Computed values

| Compound | System | Method | Mean screening shift of Si 2p3/2 [eV] |
|---|---|---|---|
| chalcopyrite zinc silicon nitride | element: Si | r²SCAN | 1.36 |